Formula  Symmetry  Case  Theory  Remark  Result
gas-phase reaction GeF2Cl2 → GeF2Cl + Cl  -  -  a collision-limit estimate on CCSD(T)//PBE0-D3(BJ)  not checked against measurements  log10 of an upper bound on the high-pressure rate constant in s⁻¹ at 200 °C -25.4; log10 of an upper bound on the high-pressure rate constant in s⁻¹ at 300 °C -17.9; log10 of an upper bound on the high-pressure rate constant in s⁻¹ at 400 °C -12.7
α-quartz SiO2  P3221, trigonal  complex of B on the Si site and Sn on the Si site, charge -1, atom: Sn with 4 O at 1.89 to 1.95 Å, part of the defect  r2SCAN ΔSCF  such values missed their lab check, which had only other elements  ΔEB(Sn 3d) relative to Sn_Si (q = 0) -1.18 eV; initial-state term of ΔEB(Sn 3d) (reference: Sn on the Si site, defect charge 0) -1.12 eV; final-state contribution to the Sn 3d core-level shift relative to Sn on the Si site in charge state 0 -0.06 eV
V_O + S near the interface of a-Al2O3 on a-InGaZnO4  -  at a depth of 0.7 Å in amorphous InGaZnO4 from interface 2  HISS  one site in one model; a metastable level in HSE06; a nearby site is lower; a lower state of another sort isn't counted; includes a wider rearrangement of the stack; an unsure charge correction; the same calculation in HSE06 missed its lab check  (+3/+2) charge transition level above the a-InGaZnO4 VBM 1.87 eV
gaseous GeCl2I2  -  name: dichlorodiiodogermane  ωB97M-V//ωB97X-D3(BJ)  not checked against measurements  adiabatic ionisation potential (AIP) 9.59 eV; adiabatic EA 2.47 eV